| Compound | Symmetry | Case | Method | Remark | Result |
|---|---|---|---|---|---|
| ferroelectric orthorhombic hafnium oxide | - | N$_{\mathrm{O}}$ defect, on the O site with 3 Hf neighbours at a mean 2.10 Å, net spin 1 μB at charge +2 and 0 μB at charge +1, in a metastable form at charge +1 | DD-r2SCAN + one-dimensional multiphonon theory with HSE06 coupling | such values missed their lab check badly, and real capture can be far faster | σ$_p$(T = 300 K) for direct multiphonon capture of a hole at a defect of charge +1 1e-20 cm² |
| Co(s) | P63/mmc | etch reaction Co(s) + 2 Hhfac(g) → Co(hfac)2(g) + H2(g) | RPBE//r2SCAN+rVV10 | only r2SCAN+rVV10 has a lab check's verdict; another spin state is close in energy | overall energy of reaction per atom etched 0.62 eV |
| silicon (100) surface in the 2×1 reconstruction with one hydrogen atom at each end of every dimer | - | etch step (*Si)2(*SiH)Si• + PF5(g) → (*Si)2(*SiH)SiF + PF4(g) (the dangling bond taking F from PF5), 1.18 nm² cell | r2SCAN+rVV10 | not checked against measurements | reactant adsorption energy (negative if bound) -0.38 eV |
| gaseous Cr(CO)4(NCMe) | - | name: (acetonitrile)tetracarbonylchromium | B2GP-PLYP-D3(BJ)//ωB97X-D3(BJ) | not checked against measurements; the double hybrid and the other functionals disagree; this method's vertical and adiabatic electronic energies are in an impossible order, so at least one is poor | IE_v 8.06 eV |
| a (111) superlattice of perovskite BaTiO3 and BaZrO3 | - | 2 and 2 cation planes in turn, stress-free, space group Cm | r2SCAN+rVV10 | not checked against measurements | max. O displacement from ideal site 0.10 Å |
| ditantalum nitride | P-31m, No. 162 | P$_{\mathrm{i}}$ defect, most stable site, P takes a site of N and pushes that atom out, P next to 6 Ta, host N displaced off the lattice sites, P taken from PH3 with release of H2 | r2SCAN+rVV10 on rescaled r2SCAN geometries | not checked against measurements; the lowest interstitial has a host atom off its site, which may take a high barrier to reach; in the undisturbed crystal it would dissolve less, bind to vacancies more strongly and perhaps move faster | solution energy E$_{sol}$ excluding zero-point energy 2.18 eV; solution energy including r2SCAN zero-point energy 2.03 eV |
| ZrO2 | Pca21 | polar orthorhombic structure, axes b < c < a, in tension along [001], other stresses relaxed | r2SCAN | - | true tensile stress at 1% strain 3.29 GPa; true tensile stress at 2.5% strain 8.24 GPa; true tensile stress at 5% strain 15.9 GPa; true tensile stress at 6.2% strain 18.9 GPa; true tensile stress at 7.5% strain 21.3 GPa; true tensile stress at 7.9% strain 21.4 GPa |
| initially bare tetragonal SrTiO3(001), TiO2-ended, after adsorbing 5.0 HF per nm² | - | 1.21 nm² cell | r2SCAN+rVV10 | a rebuilt layer, which a real surface needn't reach; from a provisional projection | mean H-O ICOHP for added H bonded to 1 O -9.13 eV; average H–O ICOBI of added H atoms coordinated to 1 O 0.76 |